Calculated properties

| compound | symmetry | method | result |
|---|---|---|---|
| Bi5NiSrLi3 | P4/nmm, tetragonal | DFT (r2SCAN) | bandwidth of hyperbolic dispersion 0.33 eV; CIELAB chroma 16; lightness index L* 88; a* -7; b* 15; smallest principal value of ħω_p 1.13 eV |
| Ga | P42/mnm, tetragonal | DFT (r2SCAN) | bandwidth of hyperbolic dispersion 0.00 eV; CIELAB chroma 1; lightness index L* 94; a* -1; b* 1; smallest principal value of ħω_p 7.63 eV |
| Sn4RuMg | I4/mcm, tetragonal | DFT (r2SCAN) | bandwidth of hyperbolic dispersion 0.07 eV; CIELAB chroma 3; lightness index L* 81; a* 0.00; b* 3; smallest principal value of ħω_p 1.75 eV |
| InHo | Pm-3m, cubic | DFT (r2SCAN) | bandwidth of hyperbolic dispersion 0.00 eV; CIELAB chroma 2; lightness index L* 82; a* 1; b* -2; smallest principal value of ħω_p 4.14 eV |
| Ti4Ge2N7 | R3m, rhombohedral | DFT (r2SCAN) | bandwidth of hyperbolic dispersion 0.00 eV; CIELAB chroma 1; lightness index L* 67; a* 1; b* 0.0; smallest principal value of ħω_p 1.65 eV |
| beta-PbLi | - | DFT (r2SCAN) | bandwidth of hyperbolic dispersion 0.00 eV; CIELAB chroma 1; lightness index L* 99; a* 0.00; b* 1; smallest principal value of ħω_p 9.57 eV |
| Li2B | Cmcm, orthorhombic | DFT (r2SCAN) | bandwidth of hyperbolic dispersion 0.00 eV; CIELAB chroma 6; lightness index L* 78; a* 3; b* 5; smallest principal value of ħω_p 2.68 eV |
| SnPtMg | P63mc, hexagonal | DFT (r2SCAN) | bandwidth of hyperbolic dispersion 0.00 eV; CIELAB chroma 3; lightness index L* 75; a* 1; b* 2; smallest principal value of ħω_p 6.49 eV |
| Bi8SnSe | R3m, rhombohedral | r2SCAN+rVV10 | bandwidth of hyperbolic dispersion 0.00 eV; CIELAB chroma 2; lightness index L* 88; a* -1; b* -2; total solar absorptance of a smooth, flat surface 31 % |
| ZrHg2Te2 | R3m, rhombohedral | r2SCAN+rVV10 | bandwidth of hyperbolic dispersion 0.00 eV; CIELAB chroma 5; lightness index L* 70; a* 3; b* -4; smallest principal value of ħω_p 1.07 eV |
| La2Cd17 | R-3m | DFT (r2SCAN) | bandwidth of hyperbolic dispersion 0.00 eV; CIELAB chroma 2; lightness index L* 85; a* 0.00; b* 2; smallest principal value of ħω_p 3.68 eV |
| LiLaSnBi | P4/nmm | r2SCAN+rVV10 | bandwidth of hyperbolic dispersion 0.00 eV; CIELAB chroma 5; lightness index L* 68; a* -4; b* -3; smallest principal value of ħω_p 1.54 eV |